Simulation summary

When ThSb in Fm-3m, No. 225 is calculated with DFT-r2SCAN, the ΔH_f is -1.09 eV per atom.
We ran DFT-r2SCAN on Be7SiN6 in Pmm2, No. 25 and found that its ΔH_f is -1.18 eV per atom.
When CoMn3N4 in C2/m is calculated with DFT-r2SCAN, the ΔH_f is -0.39 eV per atom.
We ran DFT-r2SCAN on In4Ga3Al3O12N2 in P-6m2 and found that its ΔH_f is -2.10 eV per atom.
We ran DFT-r2SCAN on TlAu3S2 in Ima2, No. 46 and found that its ΔH_f is -0.26 eV per atom.
We ran DFT-PBEsol on BePtS2 in P42/mmc, No. 131 and found that its ΔH_f is -0.73 eV per atom.
We ran r²SCANh on VW6O12 in R-3, No. 148 and found that its ΔH_f is -2.04 eV per atom.
We ran r²SCAN+rVV10 on AlSb in Cm, No. 8 and found that its ΔH_f is -0.07 eV per atom. In experiments on AlSb (zincblende, F-43m), the formation enthalpy is -50.2 kJ/mol (300 K).
When W2CuGaAl4 in P42/mcm is calculated with DFT-r2SCAN, the ΔH_f is -0.15 eV per atom.
We ran DFT-r2SCAN on HfZr3Cu4 in P4mm, No. 99 and found that its ΔH_f is -0.13 eV per atom.
We ran r²SCAN+rVV10 on Tl2MgSnSe4 in I-42m and found that its ΔH_f is -0.73 eV per atom.
We ran DFT-r2SCAN on Cd2Te3O8 in C2/c and found that its ΔH_f is -1.21 eV per atom.